DFT results

- Si$_{0.5}$Ge$_{0.5}$(100)(2×1) at 1 ML Cl coverage (one Cl on each dimer atom), reaction SiH2Cl2 → SiH2Cl* + Cl* (opening one of the surface's Si-Ge bonds), surface cell area 1.22 nm²: r2SCAN+rVV10 (remark: one random arrangement of the alloy) d$_{TS}$(Si–Ge) of the bond formed in the reaction 2.60 Å, d$_{TS}$(Cl–Si) of the bond formed in the reaction 2.20 Å, d$_{TS}$(Si–Cl) of the bond cleaved in the reaction 2.35 Å, d$_{TS}$(Ge–Si) of the bond cleaved in the reaction 3.50 Å, lower limit of the transition-state imaginary frequency 89 cm-1